DFT results

RPBE gives Ni substituting for W at the Σ7 (321)[-111] symmetric tilt grain boundary in bcc W (one Ni atom per 0.38 nm² of boundary, pulled along its normal at 0 K with the lateral lattice held, 60-site bicrystal 5.5 Å across at its narrowest with boundaries 13 Å apart) (remark: not checked against measurements; too small to tell from the scatter between runs) a change in peak tensile stress relative to the pristine grain boundary of 1.1 %.

DFT (r2SCAN) gives a substitutional lead impurity at the Σ5 (210)[001] symmetric tilt grain boundary in face-centered cubic copper (coverage of 1 Pb per 0.14 nm² of grain boundary, strained in tension perpendicular to the boundary at 0 K without Poisson contraction, 30-site bicrystal supercell with a smallest lateral dimension of 3.6 Å and boundaries separated by 12 Å) (remark: not checked against measurements) a change in peak tensile stress relative to the pristine grain boundary of -52.3 %.

DFT (PBEsol) predicts that Hg substituting for Al at the Σ5 (210)[001] symmetric tilt grain boundary in fcc Al (one Hg atom per 0.18 nm² of boundary, pulled along its normal at 0 K with the lateral lattice held, 32-site bicrystal 4.0 Å across at its narrowest with boundaries 15 Å apart) (remark: not checked against measurements) has a change in peak tensile stress relative to the pristine grain boundary of -24.6 %.

RPBE predicts that interstitial B at the Σ5 (310)[001] symmetric tilt grain boundary in bcc Mo (coverage of 1 B per 0.31 nm² of grain boundary, strained in tension perpendicular to the boundary at 0 K without Poisson contraction, 52-site bicrystal supercell with a smallest lateral dimension of 5.2 Å and boundaries separated by 13 Å) (remark: not checked against measurements; too small to tell from the scatter between runs) has a change in peak tensile stress relative to the pristine grain boundary of 8.1 %.